DFT results

Formula  Space group  System  Functional  Result
Sr6N2BiSb  No. 225  -  PET-OMAD-S (machine-learned potential)  lowest optical phonon at the zone centre (negative if imaginary) 35.43 cm⁻¹
LaNbO4  No. 88  +0.75% isotropic strain within the (001) plane  GGA-PBE  strain normal to the (001) plane -0.663 %
ordered Si0.125Ge0.875  No. 25  +0.5% isotropic strain within the (001) plane  LDA  energy relative to the unstrained cell 0.618 meV/atom; mean in-plane stress, positive in tension 0.909 GPa
ZrSn3S8  -  sheet  GGA-PBEsol  calculated band gap 0.66 eV